Formula	Space group	Method	Heat of formation [eV atom⁻¹]
IrCoGe	No. 194	PBEsol	-0.14